First-principles data

| formula | space group | case | theory | median heat-carrier MFP [nm] | v_median of heat-carrying phonons [km s⁻¹] | median lifetime of heat-carrying phonons [ps] |
|---|---|---|---|---|---|---|
| Ba5CrN5 | C2/m, #12 | at 300 K | r2SCAN+rVV10 | 68 | 2.1 | 26 |